DFT results

Calculations on the Ru(0001)/w-AlN(0001)/Ru(0001) junction in short circuit (16 cation planes thick, hcp Ru strained to fit the film, abrupt single-domain model, at the interface that the polarization points away from) with r2SCAN+rVV10 (remark: not checked against measurements) yield a d(outermost film cations–first electrode plane) of 2.64 Å, an electrode rumpling (first atomic layer) of 0.05 Å, a Q$_{Bader}$/A of the electrode's nearer half of 2.91 e/nm², a mean Bader charge q$_{Bader}$ of the film's outermost N of -2.08 e and a furthest extent of the film's nitrogen beyond its last cation layer towards the electrode of 0.58 Å.

Calculations on a ferroelectric o-phase (Pca21) ZrO$_2$ (001) layer between two grounded W (110) contacts (8 cation planes thick, bcc W strained to fit the film, abrupt single-domain model, polarization counted from cubic fluorite, with 1/2 O added for each outermost cation at its top interface, polarized away from the top interface, at the interface that the polarization points away from) with r2SCAN+rVV10 (remark: not checked against measurements) yield a d(outermost film cations–first electrode plane) of 2.98 Å, an electrode rumpling (first atomic layer) of 0.26 Å, a Q$_{Bader}$/A of the electrode's nearer half of 6.68 e/nm², a mean Bader charge q$_{Bader}$ of the film's outermost O of -1.23 e and a furthest extent of the film's oxygen beyond its last cation layer towards the electrode of 1.79 Å.